First-principles data

Task: estimate the GFN1-xTB (tight binding) result for β-Sn (#141) (+1% biaxial strain in the (110) plane).
Answer: energy relative to the unstrained cell 2.570 meV/atom and mean in-plane stress, positive in tension 1.905 GPa

Q: What does PBE+D3(BJ) give for Sb4Se3SI4 (Pm) (-1% uniaxial strain along [100]) (remark: doubtful)?
A: The hole mass (harmonic mean over directions) is 1.092 m_e.

Q: What does GGA-PBEsol give for MnVO2S2 (#6) (at 8 GPa)?
A: The lattice constant a is 4.936 Å, the lattice constant b is 2.907 Å, the lattice constant c is 4.969 Å, the density is 4.704 g/cm³ and the mean distance to the nearest neighbour is 1.953 Å.

Q: What does MACE-MPA-0 (machine-learned potential) give for ordered Ge0.25Si0.75O2 (#149)?
A: The energy relative to the P3 order is -0.590 meV/atom.